Formula  Case  Theory  Remark  Hf 4f7/2 XPS binding energy referred to the vacuum level of the surface before adsorption and calibrated to a single measured peak [eV]
OH-terminated m-HfO2(-111) (terminal OH: 2.3 nm⁻², bridging OH: 2.3 nm⁻²)  Hf atom (in C10H10ClHf; bonded to 10 C and Cl, and to O of the surface) of the adsorbed product of the step O-H* + HfCp2Cl2 → O-Hf(C5H5)2Cl* + HCl, surface coverage 0.76 nm⁻²  r²SCAN ΔSCF on r²SCAN+rVV10 geometries  its lab check passed, but had no case like this; its calibration, in a metal, may not carry over; the product may have lower forms; less sure for a transition metal in a compound  21.43
α-cristobalite SiO2(101) with 4.9 single silanols per nm²  Hf atom (in Cl2Hf; bonded to 2 Cl, and to 2 O of the surface) of the adsorbed product of the step O-H* + O-HfCl3* → (O)2HfCl2* + HCl (earlier: HfCl4 binds at O-H and loses Cl as HCl), coverage 0.61 per nm²  r²SCAN ΔSCF on r²SCAN+rVV10 geometries  its lab check passed, but had no case like this; its calibration, in a metal, may not carry over; the product may have lower forms; less sure for a transition metal in a compound  23.29